Task: estimate the DFT (LDA) result for V$_5$RhGa$_2$ (space group P$\bar{4}$m2).
Answer: N(E) within ~0.2 eV of E$_F$ 0.711 states/eV per atom

Q: What does DFT-PBEsol give for CoPtSi4 (space group P4/mmm)?
A: The maximum zone-centre phonon frequency ω$_{max}$ of the modelled cell is 443.6 cm-1.

Q: What does PBEsol+U give for LuTeCl (space group P4/nmm) (remark: without LO-TO splitting)?
A: The highest phonon wavenumber at q = 0 (without LO–TO splitting) is 284 cm-1.

Q: What does DFT (r2SCAN) give for CdHg4Te5 (space group I-4m2)?
A: The lowest q = 0 optical phonon frequency ν$_{opt}$ (minus sign if imaginary) is 16.44 cm-1.

Task: estimate the HISS+SOC result for CuAsS (space group P$\bar{3}$m1) (on the lattice of CuAsSe).
Answer: calculated band gap E$_g$ 0.0 eV

Q: What does DFT (LDA) give for NbRuMo2 (space group P4/mmm)?
A: The N(E) within ~0.2 eV of E$_F$ is 1.047 states/eV per atom and the mean Fermi speed is 3.897 10⁵ m/s.

Task: estimate the DFT (r2SCAN) result for CaLa2Cu (space group R-3m) (remark: without LO-TO splitting).
Answer: highest phonon wavenumber at q = 0 (without LO–TO splitting) 137 cm-1

Q: What does DFT-PBEsol give for Al$_7$P$_3$Bi$_2$Sb$_2$ (space group R3m) (remark: without LO-TO splitting)?
A: The highest phonon wavenumber at q = 0 (without LO–TO splitting) is 427 cm-1.

Q: What does PET-OMat-S (machine-learned potential) give for Pb$_4$SSe$_2$Te (space group R3m) (-1.5% biaxial strain in the (11-20) plane) (remark: without LO-TO splitting)?
A: The highest phonon wavenumber at q = 0 (without LO–TO splitting) is 193 cm-1.

Q: What does DFT (LDA) give for CaZn$_3$S$_2$Se$_2$ (space group Amm2)?
A: The hole effective mass (harmonic mean over directions) is 0.407 m₀.

Q: What does hybrid DFT (HSE06) give for Hg2B (space group P-3m1) (remark: without LO-TO splitting)?
A: The highest phonon wavenumber at q = 0 (without LO–TO splitting) is 592 cm-1.

Q: What does PET-MAD-S 1.6 (machine-learned potential) give for Zr2RhAu (space group P4/mmm) (remark: doubtful: it relaxed to a cell whose proportions differ from the given one's by over 8%)?
A: The lowest q = 0 optical phonon frequency ν$_{opt}$ (minus sign if imaginary) is 12.90 cm-1.

Task: estimate the DFT (r2SCAN) result for B2 cobalt aluminide (space group Pm$\bar{3}$m) (+1% biaxial strain in the (111) plane).
Answer: mean atomic volume 11 Å^3/atom

Task: estimate the BEEF-vdW result for HfZrMoIr (space group F-43m).
Answer: mean atomic volume 18 Å^3/atom

Q: What does SCAN give for BaMgTe$_2$ (space group R3m)?
A: The mean atomic volume is 34 Å^3/atom.

Task: estimate the r2SCAN+rVV10 result for NbTiSi (space group P$\bar{6}$2m).
Answer: mean atomic volume 16 Å^3/atom

Task: estimate the HSEsol result for antiperovskite Gd$_3$AlC (-3.6% biaxial strain in the (001) plane, other dimensions held).
Answer: calculated band gap E$_g$ 0.0 eV

Task: estimate the B3PW91 result for K$_2$GeBr$_4$ (space group C2/m) (-0.5% biaxial strain in the (001) plane).
Answer: calculated band gap E$_g$ 3.6 eV

Q: What does optB88-vdW give for BaNi$_2$Si (space group Pmmn)?
A: The formation energy from the elements is -0.5 eV/atom.

Q: What does TPSS give for Sr$_2$HFCl$_2$ (space group P$\bar{4}$m2)?
A: The formation energy from the elements is -2.5 eV/atom.

In experiments on Hg3Te2I2 (C2/c), the band gap is 1.93 eV.
Q: What does B3LYP give for Hg$_3$Te$_2$I$_2$ (space group I2$_1$3)?
A: The calculated band gap E$_g$ is 2.8 eV.

Q: What does PET-OMat-S (machine-learned potential) give for NiRh5 (space group P-6m2)?
A: The Hill shear modulus is 83.81 GPa, the Young's modulus (Voigt–Reuss–Hill average) is 224.0 GPa, the C11 is 379.0 GPa, the C12 is 155.7 GPa, the C13 is 151.4 GPa and the C33 is 375.2 GPa.

Task: estimate the OFR2 result for Co3NiCu8 (space group P-3m1) (remark: doubtful: it includes the strain energy of another functional's geometry).
Answer: formation energy from the elements 0.1 eV/atom

Q: What does DFT (r2SCAN) give for LiHg$_2$AlSe$_4$ (space group I$\bar{4}$) (+1% biaxial strain in the (110) plane)?
A: The mean atomic volume is 26 Å^3/atom.